Calculated properties

Crystal; Symmetry; Case; Method; Remark; net spin moment [Bohr magnetons per atom]; experiment
cesium cobalt fluoride (Cs3CoF6); Fm-3m; -; GGA-PBE; not the ground state; 0.40; -
intermetallic RuNi2Cd; Fm-3m; -; PW91; -; 0.54; -
zirconium chromium nitride (Zr4Cr3N7); C2/m; -1% uniaxial strain along [100]; GGA-PBEsol; -; 0.50; -
clinopyroxene CaFeSi2O6; -; -0.75% uniaxial strain along [001]; GGA-PBEsol; -; 0.40; -
copper chloride (CuCl2); P-3m1; -; DFT-LDA; -; 0.33; -
intermetallic MnFeCoNi5; P4/mmm; on the lattice of MnFePtNi5; WC; doubtful; 1.31; -
MnAuCoNi5; Pmmm; -; GGA-PBEsol; -; 0.90; -
Co3NiSiPb; P3m1; -1% uniaxial strain along [0001]; GGA-PBEsol; -; 0.37; -
iron cobalt sulfide (Fe5CoS6); P-3m1; on the lattice of Fe5CoSe6; GGA-PBE; -; 1.42; -
Na2MnGeS4; I-42m; -2.4% biaxial strain in the (110) plane; DFT-LDA; -; 0.00; -
copper cobalt germanide (CuCo2Ge2); Pmma; -; DFT-LDA; -; 0.01; -
iron tin nitride (Fe5SnN6); C2/m; -; r²SCAN; -; 1.29; -
intermetallic Mn2IrCo; C2/m; at 7.5 GPa; GGA-PBEsol; "not the ground state; doubtful: a reported test of magnetic order or of stability may not show what is said of it"; 0.10; -
intermetallic TiTaCo8Cu2; R3m; -3% uniaxial strain along [0001], other dimensions held; GGA-PBE; doubtful; 0.47; -
Fe7Co; Cmmm; +1.2% shear strain between [010] and [001]; GGA-PBE; -; 2.29; -
gold iron manganese oxide (AuFeMn2O6); R3; -; HSE; -; 0.10; -
PbVO2Se; P4/mmm; on the lattice of PbZrO2Se; GGA-PBE; -; 0.20; -
manganese iron telluride (Mn2FeTe3); R32; -; GGA-PBEsol; -; 1.63; -
fcc Ni; -; -; PW91; -; 0.64; saturation moment per atom = 0.6 μB (bulk)
intermetallic Co5Pt2Cu; P3m1; +0.5% biaxial strain in the (0001) plane; GGA-PBEsol; -; 1.11; -
Ti3VO8; P-4m2; -; DFT-LDA; -; 0.08; -
lanthanum nickel oxide (La2NiO4); Fmmm; -; HSEsol; -; 0.00; -
potassium iron telluride (KFeTe2); C2/c; +1.5% biaxial strain in the (010) plane; PBE+U; -; 0.00; -
Co2NiNb2O8; C2/c; -; r²SCAN; -; 0.61; -